DFT results

adsorbate-free Co (0001) facet, surface Co atom (bonded to 9 Co, and to 2 Si of the adsorbate; 0.1 Å above the adsorbate-free surface's top heavy atom) beside intact adsorbed Si2H6, coverage 1.19 per nm² by r²SCAN on r²SCAN+rVV10 geometries (remark: partly dissociated, with a bond stretched by over 18%; at best metastable, as a reacted form is lower) → ground-state partial charge on Co from Bader analysis -0.36 e, Q_Bader of Co (final state, incl. core-hole charge) -0.33 e, Co atomic spin moment (ground state) 1.33 μ_B, Co local magnetic moment (spin part, with core hole) 0.26 μ_B